DFT results

A Ga atom (bonded to 5 O; 2.73 Å from the defect) at an O vacancy (charge +2; the missing O was bonded to 3 In and 1 Ga; nearest metals In at 2.4 Å, In at 2.6 Å, Ga at 2.7 Å, In at 3.0 Å and Zn at 3.6 Å) in a-InGaZnO$_{4}$ (low density, 4.75 g/cc) was studied in DFT-r2SCAN (remark: such values missed their lab check; a learned potential made the glass; the structure isn't a minimum in HSE06; includes a lasting rearrangement of the glass), where its quadrupole coupling C_Q of ⁷¹Ga equals -21.0 MHz and its field-gradient asymmetry η equals 0.61.

the reaction CH3CH2CH3* → CH3CH2CH2* + H* on Ir(111) was studied in RPBE//rev-vdW-DF2, where its energy of the transition state relative to the gas-phase reactant equals 1.14 eV.

An O atom (bonded to Mo) of gaseous tetrachlorooxomolybdenum (MoOCl4) (free gas-phase molecule) was studied in r2SCAN ΔSCF on r2SCAN+rVV10 geometries (remark: its lab check passed, but lacked some of these elements), where its core-level O 1s binding energy (from the vacuum level, calibrated to one measured line) equals 539.12 eV, its core-level O 1s binding-energy shift (relative to O bonded to 2 H in gaseous H2O) equals -0.78 eV, its initial-state part of the O 1s shift (relative to O bonded to 2 H in gaseous H2O) equals 2.78 eV and its final-state (screening) part of the O 1s shift (relative to O bonded to 2 H in gaseous H2O) equals -3.56 eV.

a two-atom system of uncharged W and Hg in free space (lowest electronic state found, head-on collision, vs. center-of-mass energy) was studied in scalar-relativistic ωB97M-V (remark: not checked against measurements; lacks spin-orbit coupling, which matters here), where its distance of closest approach (at 1 eV) equals 2.306 Å, its distance of closest approach (at 3 eV) equals 2.114 Å, its distance of closest approach (at 10 eV) equals 1.839 Å, its distance of closest approach (at 30 eV) equals 1.566 Å and its distance of closest approach (at 100 eV) equals 1.267 Å.

Within ωB97X-D3(BJ), the transition state of the gas-phase ligand metathesis of WO2Cl2 with Si2H6 yielding WH(O)2Cl and SiH3SiH2Cl (reaction path with spin multiplicity 1) is found to have a magnitude of the imaginary frequency of 259 cm-1, a W-Si distance (additional bond between the two reactants) of 3.12 Å, a W-Si Mayer bond order (additional bond between the two reactants) of 0.17 and a total Hirshfeld charge on the first reactant's atoms of -0.10 e.

rutile TiO2 with 1 Sn for Ti in 8 formula units ((110) film at 0% biaxial strain, space group C2/m, the ideal rutile cell's axes a ≤ b, single domain at 0 K and fixed strain) was studied in DFT-PBEsol (remark: the same calculation in r2SCAN+rVV10 missed its lab check; undoped rutile TiO2 comes out much too soft), where its mean static permittivity equals 286, its static permittivity normal to the film equals 270, its static permittivity along a equals 285, its static permittivity along b equals 285 and its static permittivity along c equals 288.

the third intermediate in the aqueous cleavage of the Ge-O bond of GeCl3-OGeH3 (a cluster model of GeO2) by HF2⁻ (3 further explicit waters, etchant at 1 mol/L, associative path; at this point: adduct) was studied in B3LYP-D4/C-PCM, where its Ge-O distance (bond to the leaving group) equals 1.986 Å, its Ge-F distance (new bond) equals 1.844 Å and its angle between the new bond and the bond to the leaving group equals 87 degrees.

the reaction CH* → C* + H* on Al/Sc-terminated Al3Sc(111) precovered with 13.8 Al per nm² (1.16 nm² of surface per periodic cell) was studied in harmonic transition-state theory on rev-vdW-DF2 (remark: this method missed its lab check on clean surfaces' barriers), where its log10 of the forward rate constant in s⁻¹ (200 °C) equals -1.4, its log10 of the forward rate constant in s⁻¹ (300 °C) equals 1.2, its log10 of the forward rate constant in s⁻¹ (400 °C) equals 3.0 and its log10 of the backward rate constant in s⁻¹ (300 °C, per site at unit coverages) equals 6.4.

Within RPBE//rev-vdW-DF2, the elementary step Al(CH$_{3}$)$_{2}$Cl* + * → Al(CH$_{3}$)$_{2}$* + Cl* on Mo(111) (remark: this method puts whole depositions too far uphill) is found to have a reaction energy (each species adsorbed separately) of -0.05 eV.

Within PBE0-D3(BJ)//ωB97X-D3(BJ), the complexed product pair [MoCl$_{4}$···SiCl(OSiH$_{3}$)$_{3}$] from the reaction of MoCl$_{5}$ with Si(OSiH$_{3}$)$_{3}$ in the gas phase (triplet; second reactant: a molecular model of an E′ centre, which is a threefold Si with an unpaired electron; surface modeled: silica) (remark: not checked against measurements) is found to have an enthalpy at 298 K relative to the separated reactants of -343.8 kJ/mol.

A surface Ti atom (bonded to 5 N, and to C of the adsorbate; level with the adsorbate-free surface's top heavy atom) beside intact adsorbed acetylacetone (enol) on bare TiN(100) surface (surface coverage 0.86 nm⁻²) was studied in RPBE ΔSCF on r2SCAN+rVV10 geometries (remark: its lab check passed, but had no case like this), where its core-level Ti 2p3/2 binding-energy shift (relative to the substrate's own line) equals 0.14 eV.

a bilayer of α-In2Se3 (fourfold side up) on α-In2Se3 (fourfold side down) in AbBcA AcBbA stacking (0.5 GPa pressure applied perpendicular to the layers, first letter is the lowest site, anion sites in capitals) was studied in rev-vdW-DF2 (remark: not checked against measurements; a layer's own planes slip at some shifts, so it may keep its form only by symmetry; sensitive to the choice of valence shells), where its energy (enthalpy) relative to AbBcA BaCcB stacking equals 147.45 meV per unit cell and its interlayer spacing between the facing atomic planes equals 3.663 Å.

Within transition-state theory on r2SCAN+rVV10, bis(ethylbenzene)molybdenum adsorbed on a full inhibitor layer of butylphosphonic acid (bound by BuPO3H2 + OH* → PC4H10O3* + H2O; 3.4 per nm²) on amorphous SiO$_{2}$ with 4.1 OH/nm² (cell footprint 1.45 nm²) (remark: not checked against measurements; one patch of a glass that a learned potential made; the slab has a lower form; with estimated vibrations) is found to have a log10 of the prefactor of molecular desorption in s⁻¹ (250 °C) of 18.4.

an isolated pair of neutral Rh and Te atoms (lowest electronic state found, spin-unrestricted) was studied in scalar-relativistic MP2 (remark: unlike r2SCAN's), where its net number of unpaired spins (1.2 Å apart) equals 3.

the conversion of the adsorbates Al(CH$_{3}$CH(CH$_{2}$)CH$_{3}$)3Cl and TiCl$_{3}$ into the adsorbates Al(CH$_{3}$CH(CH$_{2}$)CH$_{3}$)2Cl and Ti(CH$_{3}$CH(CH$_{2}$)CH$_{3}$)Cl$_{3}$ on Al$_{3}$Ti(110) terminated by aluminum was studied in harmonic transition-state theory on r2SCAN+rVV10//rev-vdW-DF2 (remark: the same calculation in rev-vdW-DF2 missed its lab check on barriers; only an estimate, as no saddle converged), where its log10 of the backward rate constant in s⁻¹ (300 °C, per site at unit coverages) equals 0.1.

An O vacancy (charge +1; the missing O was bonded to 2 In and 2 Zn; nearest metals Zn at 1.8 Å, Zn at 1.9 Å, In at 2.0 Å, In at 2.4 Å and Ga at 3.7 Å) in amorphous In-Ga-Zn-O (In:Ga:Zn = 2:1:1) was studied in LAK on r2SCAN geometries (remark: not checked against measurements; a learned potential made the glass; it may ionize in a larger cell; this form is never the stable one in HSE06), where its standard deviation of the whole ESR pattern from In, Ga and H hyperfine splittings equals 190.6 mT, its standard deviation of the whole ESR pattern from In, Ga and H hyperfine splittings (without the nucleus that adds most) equals 38.9 mT and its participation ratio of the spin (as a share of a cell of about 170 atoms) equals 0.086.

Within r2SCAN+rVV10, the reaction P=O + NH3 → P(NH2)-OH of one molecule with one P=O bond in phosphosilicate glass with one P to eight Si (modelled as Si32P4O74) (at one 1.45 Å bond picked for a low transition state, with the attacked P bonded to 4 O, and the double bond's O to 1 P, with the molecule beside it, before it reacts) (remark: the glass is a bond-switching model; other bonds change too) is found to have a Bader charge of the attacked P of 3.78 e, a Bader charge of the double bond's O of -1.48 e, a Bader charge of the molecule's N of -1.37 e and a Bader charge of the transferred H of 0.45 e.

Within rev-vdW-DF2, N$_{2}$O/Pt(111) (remark: this method missed its lab check on binding energies) is found to have a harmonic free energy of adsorption at 10 Pa (200 °C) of 0.85 eV, a harmonic free energy of adsorption at 10 Pa (300 °C) of 1.06 eV and a harmonic free energy of adsorption at 10 Pa (400 °C) of 1.26 eV.

Within DFT-PBEsol, the polar Pca2₁ phase of HfO$_{2}$ with 3.12 cat.% Be and compensating vacancies on 1.56% of O sites (Hf$_{31}$BeO$_{63}$ SQS (one configuration), (111) film, in-plane strain +2% biaxial, single domain, long axis labelled 1, polarization axis labelled 3 with its sense taken from the fluorite parent) (remark: not checked against measurements) is found to have a piezoelectric constant d33,f of a clamped film (along its normal) of 0.09 pm/V.

Within PBEsol ΔSCF on r2SCAN geometries, Ge on Ti's site in anatase TiO2 [I41/amd] (charge 0, atom: Ti with 6 O at 1.91 to 2.03 Å, 3.0 Å from the defect) (remark: such values missed their lab check, which had only other elements) is found to have a core-level Ti 2p binding-energy shift (relative to the perfect crystal) of -0.04 eV.

Within DFT-PBEsol, AuAl [P2$_{1}$/m] (remark: not checked against measurements) is found to have a ballistic conductance per area (across the (001) plane) of 0.627 ×10¹⁵ S/m², a ballistic conductance per area (across the (100) plane) of 0.425 ×10¹⁵ S/m², a ballistic conductance per area (across the (010) plane) of 0.494 ×10¹⁵ S/m², a ballistic conductance per area (across the (110) plane) of 0.504 ×10¹⁵ S/m², a ballistic conductance per area (across the (101) plane) of 0.556 ×10¹⁵ S/m² and a ballistic conductance per area (across the (011) plane) of 0.547 ×10¹⁵ S/m².

Within RPA on r2SCAN's orbitals, an interstitial Li atom in a-SiOₓ (x = 1.75) (total charge +1, sample mean over the set of cells) (remark: not checked against measurements; the glass is a bond-switching model; from 1 of 2 cells) is found to have a change from r2SCAN in the barrier to migrate 10 Å from its lowest site of 0.01 eV.

I2/hydroxylated α-Al$_{2}$O$_{3}$(0001), bridging OH density 15.3 nm⁻² (non-dissociative adsorption, θ = 0.73 nm⁻²) was studied in rev-vdW-DF2//r2SCAN+rVV10 (remark: not checked against measurements), where its adsorption energy (negative if bound) equals -0.76 eV.

interfacial Cl at coincident Rh(111)/w-AlN(000-1) (N-terminated) (areal solute density 1/0.75 nm⁻², commensurate 4:3 surface cells, θ = 30°, ε(AlN) = -0.1%, -0.1%) was studied in DFT-r2SCAN (remark: not checked against measurements; an idealized interface, with no sites tried inside the AlN), where its free-surface segregation energy from a substitutional site in bulk Rh (negative if bound) (solute on the Rh fracture surface) equals -4.99 eV.

the reaction of Sn(OH)$_{2}$F–OSn(OH)$_{3}$ (model compound for SnO$_{2}$) with HF and the H$_{3}$O⁺ ion that cleaves the Sn–O linkage in water (+3 explicit H2O, 1 M etchant in already associated form, alternative to the lowest route found, entering ligand binds the metal first) was studied in ωB97M-V/C-PCM//B3LYP-D4 (remark: this method missed its lab check; the vibrations don't confirm a saddle; the metal has fewer neighbors than in many solids, so may react far more easily than its film; the metal may hold too few waters; ωB97M-V's barriers on metals are below measured ones; forms with a further bridge, which can be much lower, were left out), where its Gibbs energy barrier at 25 °C (largest rise from the reactants or any minimum reached first) equals 70.3 kJ/mol.

Within scalar-relativistic LDA, a two-atom system of uncharged Kr and Sr in free space (collision treated classically, repulsive wall only, lowest state found, as a function of relative translational energy) (remark: not checked against measurements) is found to have a momentum-transfer cross section (at 100 eV) of 5.21 Å², a momentum-transfer cross section (at 300 eV) of 3.03 Å², a momentum-transfer cross section (at 1000 eV) of 1.54 Å² and a momentum-transfer cross section (at 3000 eV) of 0.809 Å².

HfCl4 adsorbed on a full inhibitor layer of iodoethane (bound by EtI → C2H5* + I*; 1.7 per nm²), less one molecule per cell, on amorphous HfO$_{2}$ with 6.7 OH/nm² (cell footprint 1.19 nm²) was studied in transition-state theory on optB88-vdW//r2SCAN+rVV10 (remark: not checked against measurements; one patch of a glass that a learned potential made; with estimated vibrations), where its Arrhenius activation energy of molecular desorption (250 °C) equals 2.33 eV, its log10 of the rate constant of molecular desorption in s⁻¹ (150 °C) equals -9.7, its log10 of the rate constant of molecular desorption in s⁻¹ (250 °C) equals -4.3 and its log10 of the rate constant of molecular desorption in s⁻¹ (350 °C) equals -0.7.

A Ga atom (neighbours O at 1.85, 1.91, 1.94 and 1.96 Å; H at 1.69 Å; nearest metal Ga at 2.85 Å; 1.69 Å from the defect) at interstitial H (charge -1; as H on metal; nearest metals Ga at 1.7 Å, In at 1.9 Å, In at 3.0 Å, Ga at 3.0 Å and In at 3.2 Å) in amorphous In-Ga-Zn oxide (In:Ga:Zn = 2:1:2) was studied in DFT-r2SCAN (remark: such values missed their lab check; a learned potential made the glass; usually not the lowest form at this charge), where its quadrupole coupling C_Q of ⁷¹Ga equals 10.0 MHz and its field-gradient asymmetry η equals 0.09.

the polar Pca2₁ phase of ZrO$_{2}$ with 6.25 cat.% Al and compensating vacancies on 1.56% of O sites (fully relaxed Zr$_{30}$Al$_{2}$O$_{63}$ supercell, one special quasi-random structure) was studied in r2SCAN+rVV10, where its mean static permittivity (at fixed strain) equals 29.5, its static permittivity along the long axis a (at fixed strain) equals 20.9, its static permittivity along b (at fixed strain) equals 28.3 and its static permittivity along the polar axis c (at fixed strain) equals 39.3.

Within scalar-relativistic r2SCAN, a two-atom system of uncharged K and Fe in free space (lowest state found, φ defined by V(r) = (Z_1Z_2e²/4πε_0r)φ(r)) (remark: not checked against measurements) is found to have a screening function (1.8 Å apart) of 0.000552, a screening function (2 Å apart) of 0.000227, a screening function (2.2 Å apart) of 1.3e-05 and a screening function (2.4 Å apart) of -0.000139.

A Zn atom (bonded to 5 O; 3.30 Å from the defect) at interstitial H (charge +1; as a hydroxyl; nearest metals Zn at 2.3 Å, In at 2.6 Å, In at 2.7 Å, In at 2.7 Å and Zn at 3.0 Å) in amorphous In-Ga-Zn-O (In:Ga:Zn = 5:1:3) was studied in LAK on r2SCAN geometries (remark: such values missed their lab check; a learned potential made the glass), where its quadrupole coupling C_Q of ⁶⁷Zn equals 17.1 MHz.

An O atom (bonded to 3 Hf at 2.09 to 2.15 Å; 1.9 Å from the defect's centre; 4.3 Å into the amorphous HfO2 from the electrode's outer plane) at an O vacancy (3.8 Å into the amorphous HfO2 from the electrode's outer plane) in a stack of amorphous HfO$_{2}$ film with TaN(001) top and bottom electrodes and 4.8 × 10¹⁴ cm⁻² of extra oxygen was studied in r2SCAN ΔSCF (remark: atoms' shifts narrowly missed their lab check; one small model of the interface; the stack has a lower, rebuilt form), where its core-level O 1s binding-energy shift (relative to the same atom without the defect) equals 0.47 eV.